DFT results

| crystal | symmetry | case | theory | remark | defect formation energy [eV] |
|---|---|---|---|---|---|
| Rb3KH2F2 | I4/mmm | neutral Rb vacancy (next to 4 F and 2 H), 32-atom cell, from the pure elements | SevenNet-l3i5 (machine-learned potential) | - | 2.22 |
| Ge3C | P3m1 | V_Ge^{×} (site 2 of 6), Ge-rich limit, 32-atom supercell | PET-OMAD-S (machine-learned potential) | - | -0.43 |
| Ga5AlP3As3 | Pm | F_i^{×}, 24-atom supercell, elemental reference states | PBEsol | - | -2.04 |
| AlSb | - | V_Sb^{×}, Sb-rich limit, 32-atom supercell | LDA | doubtful: it includes the strain energy of another functional's geometry | 4.17 |
| ZnSnAsP | Cc | neutral P vacancy, 32-atom cell, from the pure elements | r2SCAN | - | 1.87 |
| Ga2AlBN4 | Pm | V_B^{×}, 32-atom supercell, elemental reference states | LAK | doubtful: it includes the strain energy of another functional's geometry | 6.40 |
| Sc2O2Se | I4/mmm | V_Se^{×}, 45-atom supercell, elemental reference states | r2SCAN | - | 3.71 |
| GeSi2N4 | Pm | V_N^{×} (site 3 of 8), 28-atom supercell, elemental reference states | MACE-MPA-0 (machine-learned potential) | - | 4.74 |
| ordered TiSi0.875Ge0.125 | P2/m | V_Ti^{×} (site 2 of 4), 32-atom supercell, elemental reference states | r2SCAN | - | 1.57 |
| ordered In0.4Ga0.4Al0.2As | R3m | Ga_In^{×} (site 1 of 2), 40-atom supercell, elemental reference states | MACE-MPA-0 (machine-learned potential) | - | -0.32 |
| GeSiO4 | P-421m | neutral Ge-on-Si antisite, 24-atom cell, from the pure elements | r2SCAN | doubtful: it includes the strain energy of another functional's geometry | 3.20 |
| SnGe4SeTe4 | Cm | neutral Ge vacancy (site 4 of 4), 30-atom cell, from the pure elements | r²SCAN+rVV10 | - | 0.35 |